a (100)-oriented tetragonal CaLa₂Bi₂ surface (P4/mbm, tetragonal) was studied in r2SCAN, where its specific surface energy equals 0.66 J/m2. Within r2SCAN, a (111)-oriented tetragonal Ce₂Rh₄Pt₂B surface (P4/mmm, tetragonal) is found to have a specific surface energy of 1.86 J/m2. Within r²SCAN+rVV10, a (100)-oriented tetragonal Sc₄AsTe₃ surface (I4/mmm, tetragonal) is found to have a specific surface energy of 0.61 J/m2. a (312)-oriented tetragonal ordered ZnSe₀.₈S₀.₂ surface (I4̄, tetragonal) was studied in r²SCAN+rVV10, where its specific surface energy equals 0.58 J/m2.